According to DFT (r2SCAN), the (001) face of intermetallic ZrIrPt2 (space group P4/mmm) has a surface energy γ of 2.55 J/m².
At the r2SCAN+rVV10 level, the (20-21) face of wurtzite InN (space group P6_3mc) shows a surface energy γ of 1.92 J/m².
At the r2SCAN+rVV10 level, the (21-31) surface of KXe34F (space group P-6m2) shows a surface energy γ of 0.05 J/m².
At the DFT (PBEsol) level, the (10-11) surface of NaY3CuAu3Si4 (space group P63/mmc) shows a surface energy γ of 1.15 J/m².
At the r2SCAN+rVV10 level, the (100) surface of Sr6Ca3Sn7Se16 (space group Pm-3n) shows a surface energy γ of 0.43 J/m².
At the DFT (r2SCAN) level, the (001) face of intermetallic Co3NiPd2 (space group Pm) shows a surface energy γ of 2.09 J/m².
At the DFT (r2SCAN) level, the (0001) face of intermetallic Co3Ir (space group P6_3/mmc) shows a surface energy γ of 2.17 J/m².
According to DFT (r2SCAN), the (001) face of barium iron oxide (BaFeO4) (space group Pnma) has a surface energy γ of 0.36 J/m².
According to DFT (r2SCAN), the (0001) face of Zr3C2As2 (space group R-3m) has a surface energy γ of 0.02 J/m².
According to DFT (r2SCAN), the (100) face of Cs4B5C25 (space group Amm2) has a surface energy γ of 0.31 J/m².
At the vdW-DF3-opt2 level, the (001) face of tantalum sulfide (Ta2S) (space group P4/nmm) shows a surface energy γ of 0.35 J/m².
According to DFT (r2SCAN), the (010) surface of Ti7Ga2Sn2B8 (space group Pmn21) has a surface energy γ of 1.09 J/m².